Computed values

AsMo3Sb4Te2 (space group I4/mmm)
functional: HSE06 with spin-orbit coupling
calculated band gap: 1.13 eV

KPb2Mg2V3O12 (space group I41/acd)
functional: r2SCAN+U
calculated band gap: 2.86 eV

CaP2Zn (space group P21/m)
functional: DFT-HSE06
calculated band gap: 0.68 eV

InN17P10 (space group Cm)
functional: DFT-HSE06
calculated band gap: 3.81 eV

Ba5Nb4O15 (space group P-3m1)
functional: DFT-HSE06
calculated band gap: 4.14 eV
experiment: band gap 3.85 eV (layered perovskite)

Br19LiRb4Sn8Te (space group P1)
functional: HSEsol
calculated band gap: 2.73 eV

chalcopyrite zinc silicon nitride
functional: DFT-HSE06
calculated band gap: 4.58 eV

AlBO7SiSr2 (space group P21)
functional: DFT-HSE06
calculated band gap: 6.14 eV

BeCo2O4 (space group Pnma)
functional: DFT-r2SCAN
calculated band gap: 1.38 eV

O4Rb4Sn (space group P212121)
functional: DD-r2SCANH with spin-orbit coupling
calculated band gap: 5.81 eV

Bi2K2Li2Sr (space group R-3m)
functional: HSE06+D3
calculated band gap: 1.04 eV

Tl2Ga3Al3Te10 (space group R32)
functional: DFT-HSE06
calculated band gap: 1.43 eV

tungstia (space group P31m)
functional: DFT-HSE06
calculated band gap: 3.68 eV
experiment: WO3 (P21/c): band gap 2.75 eV (crystalline)

CsSn2GeSb3 (space group Pnma)
functional: DFT-HSE06
calculated band gap: 0.97 eV

CdGe3In6Mg2P12 (space group I222)
functional: DFT-r2SCAN
calculated band gap: 1.49 eV

strontium carbodiimide (space group I4/mcm)
functional: r2SCANh
calculated band gap: 4.23 eV

Sc2NiAl (space group P4/mmm)
functional: DFT-r2SCAN
calculated band gap: 0.00 eV

titanite-type CaO5Si2 (space group C2/c)
functional: DFT-r2SCAN
calculated band gap: 5.84 eV

CdO6Sn2Sr (space group R-3)
functional: DFT-HSE06
calculated band gap: 3.31 eV

Cu2Ge5P8Zn (space group C2)
functional: DFT-HSE06
calculated band gap: 0.56 eV

cubic yttrium sesquioxide, non-spin-polarized
functional: vdW-DF-cx
calculated band gap: 4.20 eV
experiment: Y2O3 (Ia-3): band gap 5.5 eV

aluminium antimonide (space group Cm)
functional: DFT-HSE06
calculated band gap: 0.78 eV
experiment: AlSb (phase not stated): band gap 1.6 eV (indirect, conduction minimum at X)

Al7Te10 (space group R32)
functional: DFT-HSE06
calculated band gap: 2.12 eV

AgInSe4Si (space group I-4)
functional: r2SCAN+rVV10
calculated band gap: 1.69 eV